Crystal  Symmetry  Theory  Result
Mg<sub>5</sub>CuAg<sub>4</sub>  P4/mmm  r2SCAN  average atomic basin volume of magnesium from Bader analysis 6.2 Å³; average atomic basin volume of copper from Bader analysis 26.1 Å³; average atomic basin volume of silver from Bader analysis 29.4 Å³
RhPt<sub>3</sub>Ga  Cmcm  r2SCAN  average atomic basin volume of rhodium from Bader analysis 14.2 Å³; average atomic basin volume of platinum from Bader analysis 16.4 Å³; average atomic basin volume of gallium from Bader analysis 10.3 Å³
Sc<sub>6</sub>MgAl<sub>2</sub>  P4<sub>2</sub>/mnm  r2SCAN  average atomic basin volume of scandium from Bader analysis 16.9 Å³; average atomic basin volume of magnesium from Bader analysis 18.3 Å³; average atomic basin volume of aluminum from Bader analysis 37.8 Å³
Ti3VSb2(PO4)6  R3  r2SCAN+U  average atomic basin volume of titanium from Bader analysis 7.8 Å³; average atomic basin volume of vanadium from Bader analysis 10.4 Å³; average atomic basin volume of antimony from Bader analysis 20.2 Å³; average atomic basin volume of phosphorus from Bader analysis 2.9 Å³; average atomic basin volume of oxygen from Bader analysis 15.9 Å³
HfAu<sub>2</sub>Zn  P6<sub>3</sub>/mmc  r2SCAN  average atomic basin volume of hafnium from Bader analysis 14.3 Å³; average atomic basin volume of gold from Bader analysis 22.2 Å³; average atomic basin volume of zinc from Bader analysis 13.5 Å³
Au<sub>4</sub>Sn<sub>3</sub>Bi  Cmmm  r2SCAN  average atomic basin volume of gold from Bader analysis 25.6 Å³; average atomic basin volume of tin from Bader analysis 20.7 Å³; average atomic basin volume of bismuth from Bader analysis 24.6 Å³
RbAcHgO<sub>3</sub>  P2<sub>1</sub>/m  r2SCAN  average atomic basin volume of rubidium from Bader analysis 27.4 Å³; average atomic basin volume of mercury from Bader analysis 32.4 Å³; average atomic basin volume of actinium from Bader analysis 23.3 Å³; average atomic basin volume of oxygen from Bader analysis 18.3 Å³
hafnium disulphide (HfS<sub>2</sub>)  R-3m  r2SCAN+rVV10  average atomic basin volume of hafnium from Bader analysis 12.0 Å³; average atomic basin volume of sulfur from Bader analysis 27.9 Å³
Cs<sub>3</sub>Mo<sub>2</sub>Cl<sub>9</sub>  P6<sub>3</sub>/mmc  r2SCAN+U+rVV10  average atomic basin volume of cesium from Bader analysis 36.1 Å³; average atomic basin volume of molybdenum from Bader analysis 13.8 Å³; average atomic basin volume of chlorine from Bader analysis 30.2 Å³
La<sub>7</sub>Rh<sub>5</sub>  C2/m  r2SCAN  average atomic basin volume of lanthanum from Bader analysis 25.3 Å³; average atomic basin volume of rhodium from Bader analysis 31.1 Å³
Li<sub>4</sub>FeNbO<sub>6</sub>  C2  r2SCAN+U  average atomic basin volume of lithium from Bader analysis 3.0 Å³; average atomic basin volume of iron from Bader analysis 7.4 Å³; average atomic basin volume of niobium from Bader analysis 8.7 Å³; average atomic basin volume of oxygen from Bader analysis 13.8 Å³
YSc<sub>5</sub>Al<sub>6</sub>  Immm  r2SCAN  average atomic basin volume of yttrium from Bader analysis 16.9 Å³; average atomic basin volume of scandium from Bader analysis 12.8 Å³; average atomic basin volume of aluminum from Bader analysis 26.2 Å³
CH3O7PrS  P43  r2SCAN+rVV10  average atomic basin volume of praseodymium from Bader analysis 16.5 Å³; average atomic basin volume of hydrogen from Bader analysis 2.9 Å³; average atomic basin volume of carbon from Bader analysis 6.3 Å³; average atomic basin volume of sulfur from Bader analysis 3.3 Å³; average atomic basin volume of oxygen from Bader analysis 14.8 Å³
ordered SrTe<sub>0.5</sub>S<sub>0.5</sub>  R-3m  r2SCAN+rVV10  average atomic basin volume of strontium from Bader analysis 19.8 Å³; average atomic basin volume of tellurium from Bader analysis 49.6 Å³; average atomic basin volume of sulfur from Bader analysis 38.2 Å³
MgCu<sub>8</sub>Sn<sub>3</sub>  P3m1  r2SCAN  average atomic basin volume of magnesium from Bader analysis 5.9 Å³; average atomic basin volume of copper from Bader analysis 13.7 Å³; average atomic basin volume of tin from Bader analysis 20.8 Å³
CaSc<sub>2</sub>Te<sub>4</sub>  Imma  r2SCAN+rVV10  average atomic basin volume of calcium from Bader analysis 14.2 Å³; average atomic basin volume of scandium from Bader analysis 11.9 Å³; average atomic basin volume of tellurium from Bader analysis 44.6 Å³